DFT results

According to harmonic transition-state theory on r2SCAN+rVV10//rev-vdW-DF2, the reaction MoH2Cp2* + O* → MoH2(Cp)* + cyclo[CH(O)CHCHCHCH]* on Mo(110) precovered with 6.8 O per nm² (in-plane cell area 1.75 nm²) (remark: the same calculation in rev-vdW-DF2 missed its lab check on clean surfaces' barriers; the saddle has no imaginary mode on a rigid slab; the barrier may be too low, as DFT didn't follow the whole path; DFT didn't follow the whole path; may be too fast, as any rise to the separated fragments isn't counted) has a log10 of the forward rate constant in s⁻¹ (200 °C, per site at unit coverages) of -1.5, a log10 of the forward rate constant in s⁻¹ (300 °C, per site at unit coverages) of 1.0 and a log10 of the forward rate constant in s⁻¹ (400 °C, per site at unit coverages) of 2.9.

At the r2SCAN with HSE06 band edges level, the point defect In$_{Zr}$ in ordered Hf$_{0.5}$Zr$_{0.5}$O$_2$ (P$\bar{1}$, #2) (ordered alloy, chemical potentials referenced to the elemental phases) (remark: not checked against measurements) shows a formation energy with Fermi level in mid gap of 6.30 eV and a most stable charge with Fermi level in mid gap of -1 e.

At the HISS level, F on O's site in amorphous InGaZnO4 of low density (5.53 g/cm³) (at an O site originally bonded to Zn at 1.96 Å, In at 2.05 Å, In at 2.07 Å) (remark: a learned potential made the glass; not checked against measurements; one site in one model) shows a reaction energy of filling the O vacancy (negative if favourable) (from ½F2, charge 0 when empty and +1 when filled, Fermi level at the conduction band minimum) of -4.28 eV and a reaction energy of filling the O vacancy (negative if favourable) (from ½F2, charge +2 when empty and +1 when filled, Fermi level at the conduction band minimum) of -5.92 eV.

At the r2SCAN level, a Zn atom (bonded to 4 O; 3.74 Å from the defect) at an O vacancy holding one H (charge -1; as H on metal; the missing O was bonded to 1 Ga and 2 Zn; nearest metals Zn at 1.6 Å, Ga at 1.6 Å, Zn at 2.2 Å, Zn at 2.6 Å and In at 3.3 Å) in amorphous In-Ga-Zn oxide (In:Ga:Zn = 2:1:1) (remark: not checked against measurements; a learned potential made the glass; the structure isn't a minimum in HSE06; it may ionize in a larger cell; metals trap two of the electrons, and in HSE06 such forms are almost never as stable as charge +1; without the cell's charged background, about 0.2 eV higher per unit of positive charge; with the core hole its sign may differ) shows an initial-state Zn 1s binding-energy shift (relative to its element's mean in the defect-free film) of 0.20 eV and an initial-state Zn 1s binding-energy shift (relative to the same atom without the defect) of 0.03 eV.

According to r2SCAN, a Zn atom (with a share of the trapped electrons; neighbours O at 1.93, 1.95 and 2.08 Å; nearest metal Ga at 2.53 Å; 1.68 Å from the defect) at an O vacancy (charge 0; the missing O was bonded to 1 In, 1 Ga and 1 Zn; nearest metals Ga at 1.6 Å, Zn at 1.7 Å, In at 2.3 Å, In at 3.0 Å and Zn at 3.1 Å) in amorphous multicomponent oxide with In, Ga and Zn cations in a mole ratio of 4:2:3 (remark: not checked against measurements; a learned potential made the glass; with the core hole its sign may differ) has an initial-state Zn 1s binding-energy shift (relative to its element's mean in the defect-free film) of 0.49 eV and an initial-state Zn 1s binding-energy shift (relative to the same atom without the defect) of 0.73 eV.

According to PBEsol, randomly placed Al atoms on Ti sites in Al2Ti (Cmmm) (6.2 per 100 lattice sites, or 19% of the Ti sites) has a density of states at the Fermi level of 0.51 states/(eV atom).

According to a collision-limit estimate on ωB97M(2)//PBE0-D3(BJ), the gas-phase reaction W(NEtMe)6 → W(NEtMe)5 + NEtMe (remark: not checked against measurements) has a log10 of an upper bound on the high-pressure rate constant in s⁻¹ (200 °C) of -3.4, a log10 of an upper bound on the high-pressure rate constant in s⁻¹ (300 °C) of 1.0 and a log10 of an upper bound on the high-pressure rate constant in s⁻¹ (400 °C) of 4.1.

According to r2SCAN on PBEsol geometries, site-exchange disorder in VSi$_2$ (P6$_2$22, #180) (chemical long-range order 0.50 on a scale from 0 for random to 1 for ordered) (remark: the lattice partly rebuilt itself on relaxing; a cell changed shape, which a film might not allow) has a density of states at the Fermi level of 0.49 states/(eV atom) and an energy above the perfect crystal of 0.365 eV/atom.

According to r2SCAN+rVV10, layered hexagonal Al$_{0.75}$Sc$_{0.25}$N alloyed with La (4.17% of the cation sublattice), flat layers imposed (zero pressure, one Al$_{34}$Sc$_{12}$La$_2$N$_{48}$ SQS) has a mean Bader charge of Al of 2.50 e, a mean Bader charge of Sc of 1.89 e, a mean Bader charge of La of 1.78 e and a mean Bader charge of N of -2.32 e.

According to transition-state theory on r2SCAN+rVV10, a lone Ir adatom on stepped Cu(111) at the B step (triangular microfacet) (remark: this method missed its lab check on barriers; the adatom is metastable, as it's lower once it enters or rearranges the surface) has a rate per path of descending the step by a hop (25 °C) of 0.0013 s⁻¹, a rate per path of descending the step by a hop (100 °C) of 1.5 s⁻¹, a rate per path of descending the step by a hop (250 °C) of 4300 s⁻¹ and a rate per path of descending the step by a hop (400 °C) of 360000 s⁻¹.

According to ωB97M-V//r2SCAN+rVV10, the reaction C4H12NOSi* + H2 → C4H13NOSi + H* at a full inhibitor layer of bis(dimethylamino)dimethylsilane (bound by SiMe2(NMe2)2 + H* → SiC4H12N* + C2H7N; 3.1 per nm²) on amorphous Ta$_2$O$_5$ with 4.7 OH/nm² (A = 1.27 nm² per cell) (remark: r2SCAN+rVV10 missed its lab check on layers' densities and losses; one patch of a glass that a learned potential made; the slab has a lower form) has a reaction energy (from the separated reactants to the adsorbed products) of 1.33 eV, a reaction energy (from the separated reactants to the separated products) of 2.42 eV and a desorption energy of the gaseous product of 1.08 eV.

According to r2SCAN+rVV10, the etch step *HfF2 + HF(g) → *HfF2-F + H (on 1 O) (HF splitting its H-F bond; once the site has reacted with 2 HF) on bare (001) surface of monoclinic HfO$_2$ (surface area of 1.06 nm² per cell) (remark: not checked against measurements; the product is barely a minimum; the surface is metastable, as it has a lower form) has a reaction energy (from the separated reactants to the product) of -0.30 eV.

At the LDA level, layered hexagonal (held flat) Al0.67Sc0.33N with Mg on 2.08% of the cation sites and O on 2.08% of the anion sites (stress-free, one quasi-random Al31Sc16MgN47O cell) (remark: not checked against measurements) shows an energy relative to the wurtzite phase of 27.7 meV per formula unit.

At the r2SCAN-D4//ωB97X-D3(BJ) level, the gas-phase dissociative ionization e⁻ + EtCOOH → CH3CH2CO2 + H⁺ + 2 e⁻ (parent molecule: propionic acid) shows a thermochemical threshold energy at 0 K of 17.87 eV.

At the detailed balance with unit sticking on r2SCAN+rVV10//rev-vdW-DF2 level, adsorbed CF$_2$CO on Ir(211) (remark: the same calculation in rev-vdW-DF2 missed its lab check on binding energies) shows a log10 of the desorption rate constant in s⁻¹ (200 °C) of -22.9, a log10 of the desorption rate constant in s⁻¹ (300 °C) of -15.6 and a log10 of the desorption rate constant in s⁻¹ (400 °C) of -10.4.

At the scalar-relativistic ωB97M-V level, the isolated neutral Pt–Au diatomic system (spin-polarized (unrestricted), lowest state found) (remark: unlike r2SCAN's) shows a net number of unpaired spins (1.3 Å apart) of 3.